Within DFT (r2SCAN), iron diselenide [I-42d] is found to have a magnetization M of 0.0 μ_B/atom. Within DFT (r2SCAN), ScNi4Si3 [P63/mmc] is found to have an E_f of -0.6 eV per atom. Within DFT (r2SCAN), Li2Hf4V3N9 [C2/m] is found to have a volume of 10 Å3/atom. Within HSE06+D3, Tl2In2Se3 [P21/c] is found to have a bulk modulus calculated with the HSE06 hybrid functional of 32 GPa, a HSE06 shear modulus G of 15 GPa, an E (HSE06) of 38 GPa, a mean sound speed of 1.6 km/s and a modulus of rigidity for the most compliant shear plane and direction of 7.6 GPa. Within G₀W₀@r2SCAN, K2Se2O7 [C2/c] (start: r²SCAN) is found to have a minimum direct band gap E_g (G0W0 on r2SCAN) of 7.34 eV and a difference between the direct and fundamental band gaps (G0W0 from r2SCAN) of 0.08 eV. PoTeSe [P21/m] was studied in rev-vdW-DF2, where its magnetization M equals 0.0 μ_B/atom. Within r2SCAN+U, Ni3VO5 [C2/m] is found to have a volume of 10 Å3/atom. K2Ru2O3(PO4)2 [R32] was studied in hybrid DFT (HSE06), where its computed smallest direct band-gap energy E_g,dir equals 2.21 eV, its density equals 3.61 g cm⁻³ and its energy above the convex hull of competing phases equals 41 meV per atom. Within DFT (r2SCAN), Cu2ZrO3 [P-1] is found to have an E_f of -2.1 eV per atom. Within r2SCAN+U, KMnFe4O8 [P21/c] is found to have a bulk elastic modulus of 132 GPa. silver orthovanadate [R3c] was studied in DFT (r2SCAN), where its bulk elastic modulus equals 63 GPa. ordered In0.75Al0.25Bi [P-43m] was studied in r2SCAN+rVV10, where its volume equals 36 Å3/atom.